Calculations on the P<sub>Te</sub> defect (next to 3 Pt) in HfPt<sub>3</sub>Se<sub>4</sub>Te<sub>4</sub> (P3) (sublattice concentration 1/12) with r2SCAN+D3(BJ) yield a lattice parameter a of 7.640 Å and an average of the 3 shortest interatomic distances from the doping site of 2.360 Å. With GGA-PBE, we obtain for the Cu<sub>Pd</sub> defect in Cs<sub>4</sub>PdPtC<sub>4</sub> (P-3m1) (sublattice concentration 1/4) a lattice parameter a of 5.771 Å, a lattice parameter c of 10.47 Å, an average of the 2 shortest interatomic distances from the doping site of 1.917 Å and a ΔV<sub>atom</sub>/V<sub>atom</sub> of -0.095 %. With GGA-PBEsol, we obtain for HfSn<sub>3</sub>Se<sub>8</sub> (R-3m) a lattice parameter a of 7.659 Å and a lattice parameter c of 18.48 Å. With PBE+D3(BJ), we obtain for the Cl<sub>Se</sub> defect (site 4 of 6) in ordered HfS<sub>0.25</sub>Se<sub>1.5</sub>Te<sub>0.25</sub> (Pm) (sublattice concentration 1/12) a lattice parameter a of 6.412 Å, a cell length b of 3.692 Å, a lattice parameter c of 12.34 Å, an average of the 3 shortest interatomic distances from the doping site of 2.671 Å and a ΔV<sub>atom</sub>/V<sub>atom</sub> of -0.824 %.